With DFT-PBEsol, we obtain for cubic Ag₃Te₄V in P-43m a directionally averaged hole effective mass (harmonic mean) of 0.416 m0, a polycrystalline shear modulus in the Voigt-Reuss-Hill approximation of 8.62 GPa, an isotropic Young's modulus in the Voigt–Reuss–Hill (VRH) scheme of 22.82 GPa, a stiffness matrix element C11 of 38.26 GPa and a stiffness matrix element C12 of 13.18 GPa.
With rev-vdW-DF2, we obtain for tetragonal GeO₄Ti in I-4m2 (remark: doubtful) a directionally averaged hole effective mass (harmonic mean) of 1.958 m0.